First-principles data

- amorphous HfO₂ with 6.7 OH per 100 Å² of surface, reaction ZnEt2 → ZnEt* + Et* (ZnEt2 = diethylzinc), slab cell with a surface area of 1.19 nm²: HSE06-D3(BJ)//r2SCAN+rVV10 (remark: not checked against measurements; one patch of a glass that a learned potential made) ΔE_rxn (separated reactants → adsorbed products, surface annealed) -0.79 eV
- methylated a-SiO₂ (SiOCH model) with 2.8 Si-CH₃ and 1.4 OH per nm², reaction [C7H17NO2Si]H* + Ru(EtCp)2 → [C7H17NO2Si]Ru(EtCp)* + EtCpH (Ru(EtCp)2 = bis(ethylcyclopentadienyl)ruthenium) at a full inhibitor layer of (3-aminopropyl)triethoxysilane (bound by APTES + H* → SiC7H18NO2* + C2H6O; 0.7 per nm²), slab cell with a surface area of 1.45 nm²: rev-vdW-DF2//r2SCAN+rVV10 (remark: not checked against measurements; one patch of a glass that a learned potential made; the slab may have a lower form) energy of the adsorbed products relative to the separated reactants 1.18 eV